Calculations on the recoil ejection of SiF2 from the surface of HF-modified (6.9 nm⁻²) reconstructed a-Si3N4 surface with NH2 and NH (SiF2 launched as a whole along the outward normal, its Si having 2 bonds to surface N and lying 3.41 Å below the outermost atom, 1.16 nm² surface cell, T = 0 K) with r2SCAN molecular dynamics (remark: not checked against measurements; a learned potential made the glass) yield an estimated outward kinetic energy of the ejected SiF3 after a recoil of 14.59 eV of 0.33 eV and an estimated outward kinetic energy of the ejected SiF3 after a recoil of 15.39 eV of 1.55 eV.